Pd7Te3 [C2/m]
functional: r²SCAN
mean atomic volume: 17.9 Å3/atom

CsZnSb [P6_3/mmc]
functional: HSE
calculated smallest valence-to-conduction band separation at the same k-point: 1.23 eV